clean (010)-oriented NiSi surface (Pnma convention, b shorter than a and c), C atom (bonded to 2 H, N and C; C-N 1.47 Å, C-C 1.52 Å; one of 2 alike) of intact adsorbed SiH2(NEt2)2, adsorption density 0.44 nm⁻² by r²SCAN ΔSCF on r²SCAN+rVV10 geometries (remark: not checked against measurements; the thin slab distorts; the surface is metastable, as it has a lower form) => initial-state part of the C 1s shift (relative to C bonded to 2 H, N and C in gaseous SiH2(NEt2)2, after adding the adsorbate-free surface's work function) 1.22 eV
bare Mo(110), C atom (bonded to 3 H and N; one of 3 alike) of intact adsorbed AlH3(NMe3), coverage 0.89 per nm² by r²SCAN ΔSCF on r²SCAN+rVV10 geometries (remark: not checked against measurements; at best metastable, as a reacted form is lower) => initial-state part of the C 1s shift (relative to C bonded to 3 H and N in gaseous AlH3(NMe3), after adding the adsorbate-free surface's work function) 1.57 eV
(2×1)-reconstructed Si(100) surface with one Si–NH₂ and one Si–H per dimer, all Si–NH₂ on the same side of the row, C atom (in C5H2F6O2; bonded to 2 C and O) of reacted hexafluoroacetylacetone (enol) (inserted into a surface Si-Si bond), adsorption density 0.85 nm⁻² by r²SCAN ΔSCF on r²SCAN+rVV10 geometries (remark: not checked against measurements; other products may be lower) => initial-state part of the C 1s shift (relative to C bonded to O and 2 C in gaseous Hhfac, 1.31, 1.36 and 1.52 Å from its heavy neighbours) -1.58 eV
bare (100) face of TiN, C atom (in C6H14N; bonded to 3 H and C; one of 4 alike) of the adsorbed product of the step SiH3(NiPr2) → SiH3* + NiPr2*, adsorption density 0.86 nm⁻² by r²SCAN ΔSCF on r²SCAN+rVV10 geometries (remark: not checked against measurements; the product may have lower forms) => initial-state part of the C 1s shift (relative to C bonded to 3 H and C in gaseous SiH3(NiPr2), after adding the adsorbate-free surface's work function) -0.46 eV